Relaxed structures from a DFT study of the aqueous equilibrium [Ce(C6H5O7)(H2O)6] ⇌ [Ce(C6H5O7)(OH)(H2O)4]⁻ + H2O + H⁺; ligand, in any protonation state: citrate

They can include metastable forms and fragments. Learned potentials proposed many of the starting structures.

A dissolved species (6 C, 1 Ce, 12 H and 11 O atoms, charge -1, doublet), relaxed in B3LYP-D4 in a continuum of water:
30
pbc="F F F"
Ce 0.087 -0.484 1.708
O -0.656 0.461 -0.527
C 0.053 -0.075 -1.651
C 0.066 0.995 -2.759
C 0.658 2.338 -2.301
O 0.389 2.711 -1.104
O 1.333 3.01 -3.109
C -0.678 -1.344 -2.101
C -0.856 -2.457 -1.06
O -0.575 -2.226 0.167
O -1.298 -3.552 -1.466
C 1.521 -0.437 -1.258
O 1.806 -0.445 -0.016
O 2.319 -0.717 -2.171
H 0.607 0.629 -3.639
H -0.977 1.186 -3.061
H -1.69 -1.06 -2.434
H -0.17 -1.776 -2.976
O -1.005 -1.775 3.855
O -2.144 0.748 2.246
O 0.936 2.018 1.652
O 1.569 -1.326 3.247
H -0.424 1.437 -0.538
H -1.377 -1.216 4.554
H -0.05 -1.87 4.073
H -2.336 0.962 3.173
H -2.302 1.571 1.755
H 1.858 2.106 1.937
H 0.92 2.349 0.729
H 2.415 -1.761 3.075

A dissolved species (6 C, 1 Ce, 10 H and 10 O atoms, charge -1, doublet), relaxed in B3LYP-D4 in a continuum of water:
27
pbc="F F F"
Ce 1.152 -0.674 -1.448
O -2.648 0.862 2.019
C -1.552 0.711 1.124
C -0.665 1.988 1.221
C 0.703 1.879 0.557
O 0.747 1.62 -0.697
O 1.735 2.012 1.257
C -2.12 0.542 -0.318
C -2.161 -0.895 -0.834
O -1.216 -1.25 -1.63
O -3.077 -1.659 -0.467
C -0.71 -0.506 1.618
O 0.257 -0.888 0.893
O -1.025 -1 2.721
H -0.523 2.221 2.285
H -1.223 2.816 0.755
H -3.14 0.947 -0.295
H -1.526 1.14 -1.015
O 3.239 0.056 -0.026
O 2.267 -3.002 -1.188
O 1.595 -0.257 -3.57
H 1.982 -3.528 -0.423
H 1.717 0 -4.491
H 3.537 -0.609 0.614
H -2.44 0.271 2.771
H 2.209 -3.604 -1.948
H 2.886 0.806 0.516

A dissolved species (6 C, 1 Ce, 12 H and 11 O atoms, charge -1, doublet), relaxed in B3LYP-D4 in a continuum of water:
30
pbc="F F F"
Ce -0.009 -0.496 1.702
O -0.634 0.46 -0.559
C 0.109 -0.09 -1.654
C 0.188 0.979 -2.76
C 0.784 2.312 -2.277
O 0.47 2.691 -1.093
O 1.506 2.971 -3.054
C -0.628 -1.344 -2.135
C -0.867 -2.456 -1.104
O -0.639 -2.229 0.135
O -1.303 -3.545 -1.532
C 1.553 -0.482 -1.202
O 1.787 -0.494 0.051
O 2.38 -0.779 -2.083
H 0.759 0.604 -3.617
H -0.839 1.189 -3.106
H -1.622 -1.04 -2.505
H -0.096 -1.784 -2.991
O -1.121 -1.771 3.835
O -2.241 0.753 2.194
O 0.885 1.99 1.685
O 1.464 -1.216 3.31
H -0.384 1.432 -0.562
H -1.559 -1.215 4.498
H -0.18 -1.823 4.114
H -2.423 1.02 3.109
H -2.402 1.547 1.659
H 1.796 2.06 2.01
H 0.915 2.322 0.763
H 2.352 -1.569 3.168

A dissolved species (6 C, 1 Ce, 12 H and 11 O atoms, charge -1, doublet), relaxed in B3LYP-D4 in a continuum of water:
30
pbc="F F F"
Ce 1.014 -0.699 -1.151
O -2.609 1.467 2.225
C -1.537 1.153 1.343
C -0.465 2.274 1.463
C 0.871 1.969 0.794
O 0.877 1.682 -0.45
O 1.916 1.987 1.494
C -2.101 1.089 -0.107
C -2.386 -0.317 -0.624
O -1.521 -0.816 -1.43
O -3.411 -0.922 -0.246
C -0.906 -0.185 1.837
O 0.005 -0.711 1.129
O -1.318 -0.636 2.926
H -0.29 2.466 2.53
H -0.888 3.186 1.011
H -3.034 1.668 -0.098
H -1.398 1.571 -0.791
O 3.18 -0.047 0.172
O -0.146 -3.093 -1.553
O 2.81 -2.573 -1.483
O 1.242 0.027 -3.229
H 3.64 -2.474 -0.99
H 1.074 0.659 -3.938
H -1.002 -2.615 -1.617
H 3.503 -0.718 0.793
H -2.514 0.838 2.97
H 2.495 -3.468 -1.279
H 2.902 0.727 0.727
H -0.001 -3.488 -2.427

A dissolved species (6 C, 1 Ce, 12 H and 11 O atoms, charge -1, doublet), relaxed in B3LYP-D4 in a continuum of water:
30
pbc="F F F"
Ce -0.501 -0.119 -1.879
O 1.57 0.841 3.121
C 0.938 0.405 1.923
C 0.812 -1.135 2.048
C 0.53 -1.865 0.739
O -0.573 -1.626 0.143
O 1.404 -2.644 0.279
C -0.441 1.086 1.813
C -0.344 2.6 1.628
O -1.105 3.16 0.784
O 0.492 3.22 2.344
C 1.832 0.75 0.687
O 1.265 0.683 -0.46
O 3.024 1.047 0.856
H -0.001 -1.349 2.759
H 1.753 -1.512 2.469
H -0.966 0.901 2.765
H -1.046 0.636 1.024
O -2.089 1.742 -1.19
O -2.392 -1.707 -2.639
O 0.105 0.61 -3.875
O 1.141 -2.105 -2.374
H 0.727 0.648 -4.612
H -2.46 -2.548 -2.159
H 1.276 -2.503 -1.474
H -2.984 1.452 -0.955
H 1.431 1.815 3.138
H 0.771 -2.812 -2.925
H -1.753 2.275 -0.399
H -2.416 -1.947 -3.58

A dissolved species (6 C, 1 Ce, 10 H and 10 O atoms, charge -1, doublet), relaxed in B3LYP-D4 in a continuum of water:
27
pbc="F F F"
Ce 1.122 0.945 1.642
O -0.558 -0.418 0.286
C -0.764 0.095 -1.037
C -1.886 1.135 -0.965
C -1.687 2.315 -0.003
O -0.694 2.314 0.804
O -2.537 3.23 -0.044
C -1.143 -1.084 -1.953
C -0.106 -2.219 -1.949
O 0.098 -2.856 -3.004
O 0.473 -2.471 -0.833
C 0.537 0.77 -1.578
O 1.49 0.952 -0.749
O 0.567 1.105 -2.775
H -2.812 0.625 -0.651
H -2.078 1.545 -1.967
H -2.092 -1.51 -1.586
H -1.309 -0.734 -2.978
O 2.338 -1.301 1.062
O 2.727 2.282 2.381
O 0.208 -0.512 3.574
H 1.85 -1.773 0.354
H 0.84 -0.819 4.244
H 3.409 2.951 2.506
H -0.283 -1.305 3.304
H 2.431 -1.944 1.782
H -0.144 -1.318 0.134

A dissolved species (6 C, 1 Ce, 10 H and 10 O atoms, charge -1, doublet), relaxed in B3LYP-D4 in a continuum of water:
27
pbc="F F F"
Ce -1.42 1.249 -0.021
O 0.675 0.615 -0.275
C 1.209 -0.33 0.608
C 1.775 0.395 1.853
C 0.813 1.296 2.641
O -0.302 1.654 2.123
O 1.185 1.672 3.775
C 2.323 -1.119 -0.093
C 1.904 -1.881 -1.359
O 0.674 -2.076 -1.6
O 2.838 -2.308 -2.092
C 0.106 -1.313 1.114
O -1.108 -0.957 0.906
O 0.432 -2.343 1.735
H 2.597 1.049 1.513
H 2.22 -0.321 2.56
H 3.13 -0.421 -0.366
H 2.769 -1.856 0.594
O -3.855 0.328 0.384
O -1.939 2.795 -2.085
O -1.502 -0.484 -1.992
H -2.733 2.552 -2.589
H -0.686 -1.034 -1.845
H -4.544 0.663 -0.211
H -3.932 -0.639 0.341
H -1.241 2.896 -2.751
H -1.387 -0.084 -2.867

A dissolved species (6 C, 1 Ce, 16 H and 13 O atoms, charge -1, doublet), relaxed in B3LYP-D4 in a continuum of water:
36
pbc="F F F"
Ce 0.082 -0.969 -1.719
O 1.015 2.237 3.235
C -0.114 1.471 2.817
C 0.362 -0.016 2.705
C -0.341 -0.899 1.679
O 0.363 -1.297 0.688
O -1.552 -1.196 1.82
C -0.688 2.047 1.504
C 0.155 1.821 0.253
O -0.423 1.282 -0.75
O 1.367 2.156 0.248
C -1.196 1.606 3.944
O -2.339 1.138 3.746
O -0.8 2.186 4.996
H 0.273 -0.492 3.694
H 1.427 0.015 2.447
H -0.804 3.134 1.643
H -1.685 1.626 1.332
O 1.349 -0.378 -3.959
O 2.405 0.302 -1.4
O -2.338 -1.311 -0.759
O 2.159 -2.788 -1.769
O -0.336 -3.11 -2.498
O -1.63 -0.038 -3.468
H 3.049 -0.22 -0.898
H -2.176 -1.371 0.221
H 0.894 0.186 -4.603
H 2.756 -2.681 -2.525
H -1.083 -3.668 -2.241
H -2.479 0.192 -3.057
H 0.774 2.51 4.148
H 1.382 -3.297 -2.114
H 2.148 1.06 -0.807
H 2.075 0.165 -3.607
H -1.347 0.769 -3.928
H -2.706 -2.17 -1.016

A dissolved species (6 C, 1 Ce, 12 H and 11 O atoms, charge -1, doublet), relaxed in B3LYP-D4 in a continuum of water:
30
pbc="F F F"
Ce -0.482 1.199 0.81
O -0.283 -0.153 -0.932
C 0.399 -1.365 -0.781
C -0.588 -2.453 -0.293
C -1.347 -2.182 1.014
O -1.361 -1.007 1.517
O -1.957 -3.149 1.528
C 1.006 -1.786 -2.127
C 2.011 -0.806 -2.748
O 2.497 0.131 -2.043
O 2.327 -1.014 -3.952
C 1.527 -1.253 0.295
O 1.485 -0.23 1.062
O 2.369 -2.17 0.4
H -1.358 -2.579 -1.074
H -0.086 -3.427 -0.193
H 1.517 -2.758 -2.039
H 0.186 -1.934 -2.849
O -3.054 1.473 0.495
O -0.879 3.843 0.733
O 0.188 1.446 3.328
O 1.36 2.244 -0.749
H -3.479 2.25 0.892
H -1.775 4.162 0.923
H 1.769 1.458 -1.2
H 0.646 0.674 3.696
H -0.624 4.286 -0.092
H 2.097 2.738 -0.358
H -0.518 1.649 3.962
H -3.591 0.715 0.775

A dissolved species (6 C, 1 Ce, 14 H and 12 O atoms, charge -1, doublet), relaxed in B3LYP-D4 in a continuum of water:
33
pbc="F F F"
Ce 0.991 0.75 0.24
O -0.817 -0.134 -0.766
C -1.289 -1.369 -0.32
C -2.224 -1.179 0.897
C -1.62 -0.527 2.143
O -0.468 0.023 2.073
O -2.302 -0.549 3.194
C -2.019 -2.128 -1.468
C -3.175 -1.334 -2.084
O -4.319 -1.443 -1.551
O -2.927 -0.61 -3.093
C -0.09 -2.275 0.125
O 1.064 -1.725 0.114
O -0.302 -3.454 0.478
H -2.667 -2.137 1.206
H -3.063 -0.536 0.588
H -2.4 -3.083 -1.082
H -1.273 -2.338 -2.249
O 2.798 -0.074 2.004
O 0.942 2.312 -1.907
O -0.419 2.886 0.875
O 3.023 0.132 -1.349
O 2.77 2.762 0.709
H 2.827 0.431 2.832
H 2.778 3.412 -0.011
H 0.065 2.309 -2.323
H 3.781 0.732 -1.262
H -0.946 2.753 1.679
H 3.686 2.449 0.768
H 0.083 3.701 1.035
H 1.542 1.979 -2.593
H 3.381 -0.753 -1.175
H 2.59 -0.983 2.271

A dissolved species (6 C, 1 Ce, 10 H and 10 O atoms, charge -1, doublet), relaxed in B3LYP-D4 in a continuum of water:
27
pbc="F F F"
Ce 1.274 -0.09 -1.507
O -0.076 -0.604 0.613
C -1.147 0.25 1.041
C -2.389 -0.068 0.206
C -2.253 0.072 -1.316
O -1.092 0.216 -1.837
O -3.302 0.018 -1.99
C -0.76 1.753 0.913
C 0.737 1.988 1.095
O 1.476 1.744 0.072
O 1.182 2.387 2.189
C -1.398 -0.099 2.544
O -0.584 -0.926 3.043
O -2.357 0.453 3.128
H -3.224 0.571 0.527
H -2.699 -1.109 0.397
H -1.036 2.114 -0.086
H -1.33 2.326 1.654
O 0.978 -2.638 -1.844
O 3.122 -1.029 0.062
O 2.265 0.701 -3.317
H 2.62 1.148 -4.094
H 0.665 -3.122 -1.063
H 3.872 -1.492 -0.343
H 3.518 -0.366 0.65
H 1.726 -3.156 -2.182
H 0.216 -1.044 1.447

A dissolved species (6 C, 1 Ce, 14 H and 12 O atoms, charge -1, doublet), relaxed in B3LYP-D4 in a continuum of water:
33
pbc="F F F"
Ce 0.148 -0.545 -1.335
O -0.716 -0.23 1.026
C 0.222 0.369 1.93
C 1.039 -0.76 2.564
C 1.797 -1.682 1.6
O 1.615 -1.562 0.341
O 2.561 -2.532 2.108
C -0.568 1.161 2.99
C -1.512 2.212 2.384
O -2.148 1.87 1.325
O -1.638 3.317 2.952
C 1.174 1.344 1.169
O 1.076 1.381 -0.099
O 1.975 2.019 1.844
H 0.356 -1.399 3.148
H 1.764 -0.343 3.276
H 0.119 1.638 3.698
H -1.193 0.448 3.554
O -1.609 1.414 -1.449
O 1.558 -2.165 -2.865
O -1.566 -2.096 -1.377
O 1.395 0.896 -3.163
O -1.457 -0.792 -3.668
H -1.024 -1.333 -4.345
H 2.51 -1.978 -2.893
H -2.454 1.2 -1.873
H 0.986 0.873 -4.043
H -2.252 -2.19 -0.702
H 1.445 1.837 -2.934
H -1.469 0.43 0.98
H -1.839 1.732 -0.549
H 1.494 -3.096 -2.601
H -1.79 -1.437 -2.991

A dissolved species (6 C, 1 Ce, 16 H and 13 O atoms, charge -1, doublet), relaxed in B3LYP-D4 in a continuum of water:
36
pbc="F F F"
Ce -1.88 -0.663 -0.074
O 1.682 1.06 1.16
C 2.148 0.418 -0.027
C 2.434 -1.055 0.328
C 1.184 -1.794 0.788
O 0.24 -1.894 -0.067
O 1.102 -2.243 1.956
C 3.444 1.106 -0.5
C 3.307 2.617 -0.739
O 2.487 3.252 0
O 4.028 3.147 -1.619
C 1.068 0.497 -1.154
O -0.067 0.972 -0.854
O 1.37 0.059 -2.291
H 3.202 -1.079 1.113
H 2.827 -1.563 -0.565
H 4.207 0.974 0.287
H 3.822 0.62 -1.407
O -3.841 0.045 1.533
O -0.888 0.697 2.011
O -3.043 1.405 -1.181
O -1.691 -2.291 2.035
O -3.552 -2.013 -0.783
O -1.175 -1.164 -2.616
H -2.022 -1.9 2.858
H -3.554 -2.437 -1.652
H -1.278 1.582 2.069
H -3.938 1.268 -1.53
H -4.59 -0.572 1.521
H -1.75 -0.728 -3.264
H 1.802 2.03 0.969
H -0.712 -2.371 2.154
H -2.535 1.778 -1.919
H -3.587 0.114 2.467
H 0.045 0.849 1.704
H -0.297 -0.726 -2.711

A dissolved species (6 C, 1 Ce, 12 H and 11 O atoms, charge -1, doublet), relaxed in B3LYP-D4 in a continuum of water:
30
pbc="F F F"
Ce 0.72 1.454 -0.659
O -0.752 0.012 0.833
C -0.356 -1.364 0.9
C -1.616 -2.217 1.145
C -2.712 -2.002 0.09
O -3.385 -2.98 -0.298
O -2.894 -0.798 -0.313
C 0.646 -1.502 2.049
C 1.902 -0.623 1.983
O 2.008 0.259 1.064
O 2.773 -0.81 2.86
C 0.314 -1.815 -0.438
O 0.54 -0.913 -1.308
O 0.594 -3.021 -0.57
H -2.042 -1.925 2.121
H -1.352 -3.279 1.199
H 0.97 -2.549 2.138
H 0.131 -1.252 2.991
O -1.583 1.153 -1.928
O 0.987 2.564 -3.034
O -0.165 3.141 0.522
O 3.151 2.427 -0.898
H -1.661 -0.013 0.416
H -2.115 0.441 -1.513
H -2.159 1.933 -1.932
H 1.389 3.447 -3.043
H 0.163 2.654 -3.539
H -0.842 3.218 1.208
H 3.775 2.017 -0.277
H 3.569 2.343 -1.77

A dissolved species (6 C, 1 Ce, 14 H and 12 O atoms, charge -1, doublet), relaxed in B3LYP-D4 in a continuum of water:
33
pbc="F F F"
Ce -1.481 0.514 0.032
O 0.913 0.127 0.837
C 1.794 -0.365 -0.182
C 2.865 -1.249 0.489
C 2.274 -2.39 1.331
O 1.254 -2.101 2.053
O 2.817 -3.514 1.304
C 2.428 0.846 -0.873
C 1.466 1.873 -1.485
O 0.209 1.732 -1.323
O 1.98 2.823 -2.116
C 1.01 -1.218 -1.231
O -0.26 -1.251 -1.128
O 1.667 -1.808 -2.108
H 3.549 -1.655 -0.266
H 3.453 -0.612 1.171
H 3.046 1.383 -0.135
H 3.111 0.507 -1.665
O -1.53 1.511 2.437
O -2.513 2.929 -0.175
O -2.568 0.58 -2.518
O -3.615 -0.359 -0.288
O -1.5 -1.561 1.71
H -1.575 0.845 3.141
H -2.111 -0.079 -3.061
H -3.872 -1.262 -0.059
H -2.138 3.414 -0.927
H -2.042 -2.279 1.348
H -3.212 0.066 -1.964
H -2.242 2.14 2.634
H -3.474 2.956 -0.315
H 0.898 -0.602 1.523
H -0.601 -1.94 1.811

A dissolved species (6 C, 1 Ce, 14 H and 12 O atoms, charge -1, doublet), relaxed in B3LYP-D4 in a continuum of water:
33
pbc="F F F"
Ce -0.542 -0.276 -1.608
O 2.149 1.021 2.904
C 1.185 0.441 2.016
C 1.01 -1.018 2.458
C 0.058 -1.897 1.645
O -0.184 -1.58 0.433
O -0.412 -2.914 2.201
C -0.142 1.206 2.117
C -0.035 2.684 1.747
O -0.955 3.205 1.049
O 0.964 3.323 2.187
C 1.772 0.483 0.574
O 1.085 1.052 -0.336
O 2.878 -0.064 0.367
H 0.684 -1.028 3.508
H 1.996 -1.512 2.427
H -0.475 1.156 3.167
H -0.909 0.717 1.506
O -0.625 -2.521 -2.986
O -2.085 1.567 -0.695
O -3.026 -1.055 -1.858
O -0.259 0.868 -3.482
O 1.915 -1.295 -1.972
H 0.068 1.375 -4.233
H 0.115 -2.626 -3.605
H -3.67 -0.355 -1.662
H 1.938 -2.257 -1.846
H -1.69 2.206 -0.026
H 2.014 1.994 2.813
H 2.447 -0.928 -1.228
H -1.423 -2.644 -3.524
H -2.532 2.113 -1.359
H -3.315 -1.44 -2.7

A dissolved species (6 C, 1 Ce, 18 H and 14 O atoms, charge -1, doublet), relaxed in B3LYP-D4 in a continuum of water:
39
pbc="F F F"
Ce -0.998 0.835 1.356
O 1.509 -1.51 -3.934
C 1.114 -0.985 -2.644
C 1.651 -2.016 -1.622
C 2.224 -1.528 -0.284
O 3.236 -0.793 -0.29
O 1.679 -1.955 0.793
C 1.714 0.43 -2.519
C 1.28 1.227 -1.302
O 0.201 0.863 -0.736
O 1.959 2.217 -0.931
C -0.453 -0.885 -2.714
O -0.891 -0.184 -3.657
O -1.187 -1.526 -1.904
H 2.499 -2.511 -2.118
H 0.884 -2.777 -1.44
H 1.388 1.008 -3.4
H 2.809 0.379 -2.557
O -2.796 0.233 -0.491
O -0.954 -1.746 0.753
O -2.697 2.35 1.701
O -2.097 -0.76 3.142
O 0.611 2.897 1.315
O 1.112 -0.072 2.593
O -1.1 2.178 3.79
H -3.013 -0.571 3.401
H 1.196 2.739 0.522
H 0.936 -0.489 3.45
H -1.057 -1.757 -0.232
H -1.392 1.584 4.499
H -2.361 -0.37 -1.141
H -3.577 2.393 1.305
H 1.028 -0.999 -4.606
H 1.458 -0.799 2.004
H 1.205 2.96 2.079
H -3.074 1.009 -1.001
H -1.928 2.475 3.344
H -2.134 -1.588 2.632
H 0.013 -1.958 0.847

A dissolved species (6 C, 1 Ce, 12 H and 11 O atoms, charge -1, doublet), relaxed in B3LYP-D4 in a continuum of water:
30
pbc="F F F"
Ce -1.568 0.314 -0.469
O 0.638 0.206 -0.505
C 1.335 -0.22 0.63
C 1.638 1 1.532
C 0.441 1.84 2.002
O -0.705 1.688 1.457
O 0.658 2.679 2.908
C 2.646 -0.893 0.202
C 2.495 -2.089 -0.749
O 3.526 -2.433 -1.391
O 1.382 -2.693 -0.828
C 0.481 -1.215 1.48
O -0.768 -1.27 1.206
O 1.02 -1.854 2.407
H 2.287 1.685 0.96
H 2.21 0.703 2.424
H 3.283 -0.142 -0.292
H 3.208 -1.249 1.081
O -3.705 -0.696 0.689
O -1.107 -1.977 -1.663
O -1.334 1.003 -2.974
O -2.502 2.822 -0.302
H -1.622 1.899 -3.21
H -0.186 -2.209 -1.367
H -4.508 -0.814 0.156
H -2.247 3.437 -1.008
H -1.929 3.045 0.455
H -3.565 -1.548 1.131
H -0.435 0.922 -3.333
H -1.065 -1.939 -2.63

A dissolved species with 12 outer waters (6 C, 1 Ce, 38 H and 24 O atoms, charge -1, doublet), relaxed in B3LYP-D4 in a continuum of water:
69
pbc="F F F"
Ce 0.531 -1.079 -0.891
O -0.522 -0.828 1.411
C 0.262 -0.103 2.37
C 1.133 -1.13 3.098
C 1.952 -2.028 2.172
O 2.045 -1.73 0.942
O 2.514 -3.037 2.671
C -0.686 0.631 3.342
C -1.689 1.536 2.623
O -2.232 1.061 1.571
O -1.948 2.674 3.087
C 1.159 0.956 1.655
O 1.113 0.985 0.385
O 1.85 1.713 2.363
H 0.491 -1.771 3.721
H 1.832 -0.622 3.781
H -0.106 1.205 4.072
H -1.27 -0.127 3.89
O -1.244 0.871 -1.183
O 1.703 -3.237 -1.768
O -1.364 -2.24 -1.564
O 1.879 0.035 -2.797
O -1.863 -1.187 -3.973
H -1.857 -1.941 -4.581
H 2.389 -2.971 -2.429
H -2.141 0.758 -1.591
H 1.254 0.257 -3.539
H -2.184 -2.234 -1.049
H 2.189 0.905 -2.446
H -1.351 -0.285 1.288
H -1.436 1.173 -0.275
H 1.017 -3.767 -2.246
H -1.694 -1.583 -3.066
O 3.559 -2.059 -3.394
H 3.536 -2.248 -4.345
H 3.045 -1.224 -3.283
O -0.54 -4.47 -2.712
H -0.967 -3.664 -2.292
H -0.73 -4.396 -3.659
O 2.721 -4.8 0.412
H 2.387 -4.249 -0.328
H 2.705 -4.201 1.189
O -3.795 0.928 -2.088
H -4.281 0.09 -2.122
H -4.117 1.383 -1.269
O 2.281 2.479 -1.546
H 1.479 2.79 -2.026
H 1.904 1.997 -0.768
O -0.753 3.654 5.35
H -1.202 4.496 5.515
H -1.182 3.296 4.534
O 3.159 3.754 0.972
H 2.707 3.029 1.464
H 2.967 3.55 0.038
O -4.421 2.068 0.32
H -3.662 1.66 0.808
H -4.303 3.016 0.539
O -0.183 2.842 -2.849
H -0.089 2.241 -3.617
H -0.592 2.249 -2.178
O 0.01 0.64 -4.639
H 0.204 0.557 -5.585
H -0.697 -0.034 -4.441
O 2.27 -3.608 5.333
H 2.361 -3.4 4.369
H 2.815 -4.397 5.467
O -3.418 4.432 1.535
H -2.914 3.808 2.114
H -3.988 4.929 2.14

A dissolved species with 12 outer waters (6 C, 1 Ce, 38 H and 24 O atoms, charge -1, doublet), relaxed in B3LYP-D4 in a continuum of water:
69
pbc="F F F"
Ce -0.55 -0.71 -1.15
O -1.012 -0.306 1.358
C -0.01 0.416 2.079
C 1.044 -0.585 2.568
C 1.818 -1.323 1.476
O 1.285 -1.516 0.344
O 2.975 -1.732 1.773
C -0.679 1.14 3.261
C -1.799 2.088 2.826
O -2.55 1.717 1.873
O -1.945 3.177 3.446
C 0.688 1.446 1.146
O 0.424 1.376 -0.092
O 1.498 2.253 1.653
H 0.531 -1.35 3.175
H 1.761 -0.078 3.226
H 0.068 1.68 3.85
H -1.133 0.377 3.914
O -2.395 1.122 -0.983
O 0.438 -2.804 -2.4
O -2.217 -2.316 -0.653
O 1.362 0.022 -2.765
O -1.732 -0.46 -3.472
H -1.142 -0.881 -4.137
H 1.404 -3.007 -2.282
H -3.312 0.91 -1.291
H 1.208 -0.25 -3.687
H -2.643 -2.258 0.214
H 1.542 0.989 -2.759
H -1.82 0.272 1.407
H -2.491 1.494 -0.087
H -0.068 -3.598 -2.1
H -2.531 -1.03 -3.408
O 4.03 -3.707 0.274
H 3.686 -4.534 0.645
H 3.621 -2.985 0.826
O -4.889 0.436 -1.865
H -4.656 -0.463 -2.208
H -5.135 0.951 -2.648
O -3.993 4.804 2.654
H -3.264 4.184 2.912
H -4.441 4.357 1.921
O 4.704 -0.193 -0.041
H 4.352 0.726 0.001
H 4.145 -0.705 0.574
O -0.12 4.117 5.22
H -0.183 5.081 5.152
H -0.794 3.77 4.578
O -3.881 -1.965 -2.627
H -4.312 -2.786 -2.904
H -3.295 -2.186 -1.828
O -1.237 -4.662 -1.31
H -1.851 -5.082 -1.93
H -1.697 -3.818 -1.005
O 1.814 2.616 -2.04
H 1.396 3.414 -2.396
H 1.245 2.322 -1.281
O 0.308 -1.664 -4.863
H 0.369 -2.275 -4.088
H 0.309 -2.221 -5.655
O 2.297 3.121 4.182
H 2.012 2.753 3.318
H 1.472 3.493 4.565
O 3.756 2.446 0.036
H 3.003 2.439 0.672
H 3.305 2.605 -0.817
O 3.091 -3.24 -2.232
H 3.38 -3.979 -2.788
H 3.437 -3.445 -1.325

A dissolved species with 12 outer waters (6 C, 1 Ce, 36 H and 23 O atoms, charge -1, doublet), relaxed in B3LYP-D4 in a continuum of water:
66
pbc="F F F"
Ce 1.511 0.611 -0.007
O 0.006 -0.821 1.51
C 0.336 -2.216 1.536
C -0.912 -3.028 1.943
C -2.12 -2.783 1.045
O -2.868 -3.739 0.726
O -2.314 -1.579 0.671
C 1.446 -2.432 2.572
C 2.756 -1.656 2.402
O 2.814 -0.693 1.565
O 3.715 -1.995 3.127
C 0.832 -2.668 0.127
O 1.1 -1.743 -0.707
O 0.961 -3.886 -0.101
H -1.202 -2.712 2.959
H -0.673 -4.096 1.981
H 1.689 -3.502 2.626
H 1.045 -2.152 3.56
O -0.881 1.339 -0.736
O 1.535 1.007 -2.653
O 1.037 2.375 1.45
O 3.795 1.579 -0.49
H -0.928 -0.788 1.161
H -1.418 0.668 -1.233
H -0.717 2.085 -1.36
H 1.007 1.833 -2.745
H 0.972 0.265 -2.995
H 0.133 2.444 1.795
H 4.134 2.354 0.028
H 4.044 1.714 -1.433
O -1.132 -5.791 -0.177
H -1.847 -5.214 0.163
H -0.352 -5.199 -0.144
O 1.41 4.404 -0.233
H 2.37 4.447 -0.353
H 1.269 3.662 0.432
O -2.33 2.233 1.401
H -1.798 1.954 0.614
H -2.562 3.158 1.231
O 0.083 -1.244 -3.22
H -0.831 -1.047 -2.917
H 0.498 -1.623 -2.413
O -5.058 -0.436 -1.597
H -5.072 -1.405 -1.415
H -4.897 -0.042 -0.709
O 4.678 3.607 1.084
H 4.063 3.504 1.858
H 4.499 4.492 0.733
O -4.324 0.289 1.025
H -3.727 1.059 1.166
H -3.697 -0.464 0.965
O 2.94 3.1 3.1
H 2.642 3.882 3.588
H 2.156 2.828 2.524
O 4.133 1.591 -3.226
H 4.175 2.446 -3.68
H 3.173 1.359 -3.199
O -4.933 -3.169 -0.997
H -4.175 -3.352 -0.383
H -4.74 -3.69 -1.791
O -2.295 -0.661 -1.89
H -3.256 -0.476 -2.008
H -2.275 -1.141 -1.029
O 0.106 3.333 -2.329
H -0.33 3.995 -2.884
H 0.601 3.827 -1.619

A dissolved species with 12 outer waters (6 C, 1 Ce, 36 H and 23 O atoms, charge -1, doublet), relaxed in B3LYP-D4 in a continuum of water:
66
pbc="F F F"
Ce 0.837 0.834 -0.212
O -0.725 -0.504 1.323
C -0.569 -1.927 1.294
C -1.929 -2.571 1.623
C -3.08 -2.087 0.734
O -3.983 -2.896 0.424
O -3.075 -0.856 0.38
C 0.484 -2.302 2.341
C 1.847 -1.612 2.254
O 2.035 -0.648 1.439
O 2.74 -2.025 3.031
C -0.086 -2.38 -0.116
O 0.337 -1.462 -0.89
O -0.118 -3.591 -0.403
H -2.192 -2.296 2.658
H -1.855 -3.663 1.576
H 0.651 -3.388 2.328
H 0.078 -2.061 3.338
O -1.601 0.921 -1.292
O 0.94 2.211 -2.422
O 0.217 2.471 1.288
O 3.245 1.666 -0.623
H -1.648 -0.353 0.969
H -2.213 0.284 -0.872
H -1.866 1.819 -0.963
H 0.585 3.12 -2.283
H 0.371 1.789 -3.1
H -0.153 2.245 2.157
H 3.831 1.318 0.093
H 3.497 1.188 -1.454
O 0.612 -4.098 -3.068
H 0.364 -3.925 -2.13
H 0.879 -3.222 -3.401
O 1.363 -1.223 -3.388
H 0.659 -0.644 -3.748
H 1.045 -1.405 -2.472
O -1.517 1.175 3.464
H -1.116 0.459 2.933
H -2.283 1.442 2.908
O -5.98 -1.914 -1.166
H -5.242 -2.233 -0.585
H -5.805 -0.968 -1.277
O -0.764 0.58 -3.871
H -1.397 0.784 -4.575
H -1.262 0.641 -3.02
O -3.605 1.701 1.59
H -3.181 2.31 0.957
H -3.544 0.822 1.166
O 3.691 0.189 -2.881
H 3.889 0.719 -3.668
H 2.852 -0.291 -3.099
O 4.459 0.581 1.56
H 5.173 -0.058 1.414
H 3.63 0.038 1.608
O 0.107 4.721 -1.639
H 0.826 4.687 -0.955
H 0.279 5.515 -2.167
O 1.989 4.221 0.281
H 1.352 3.671 0.813
H 2.564 3.549 -0.129
O -1.881 3.351 -0.104
H -1.474 3.993 -0.718
H -1.109 3.074 0.476
O 2.27 -4.025 4.828
H 3.119 -4.158 5.273
H 2.439 -3.302 4.172
